Computed values

When rock-salt lead telluride is calculated with RPA@r²SCAN, the ΔE_f is -0.45 eV/atom. As measured, PbTe (Fm-3m) has a formation enthalpy of -73.2 kJ/mol (B1, 298 K).
We ran rev-vdW-DF2 on PtS4V (space group P-3m1) and found that its ΔE_f is -0.70 eV/atom.